Simulation summary

- Sc3Pt3Zn2 [P63/mcm]: DFT-r2SCAN ε2 at 3 eV excluding the intraband (Drude) term 13, ε2 at 5 eV excluding the intraband (Drude) term 9.0